DFT results

Q: What does rigid-ion Morse (force field) give for Sc2O3 [Pbcn]?
A: The energy difference ΔE with respect to the Pbca phase is 22.71 meV atom⁻¹.